Q: What does r²SCAN+D4 give for C₈H₈N₁₈O₈ (P1̄)?
A: The m_h* (harmonic average over directions) is 5.009 m₀.

Q: What does r²SCAN+rVV10 give for ZnNi₂Br₆ (P3̄1m) (remark: doubtful)?
A: The m_h* (harmonic average over directions) is 0.882 m₀.

Q: What does rVV10 give for C26H18N4Ni (Cmc21) (at 3 GPa) (remark: doubtful)?
A: The m_h* (harmonic average over directions) is 2.996 m₀.

Task: estimate the GLLB-SC result for C₆H₆N₂O₄S (Cc) (under 3 GPa pressure) (remark: doubtful).
Answer: m_h* (harmonic average over directions) 2.475 m₀